Simulation summary

formula  system  theory  principal ¹⁴N hyperfine value (smallest in size) [MHz]  principal ¹⁴N hyperfine value (middle in size) [MHz]  principal ¹⁴N hyperfine value (largest in size) [MHz]  core-polarization part of the isotropic ¹⁴N hyperfine coupling [MHz]
aluminum nitride (AlN)  vanadium on the Al site, charge -1, spin 3/2, about C1 symmetry, nucleus: N with 3 Al at 1.83 to 1.85 Å and 1 V at 2.07 Å, 2.07 Å from the atom with the most spin  HSE  -0.90  -1.79  -2.95  -0.34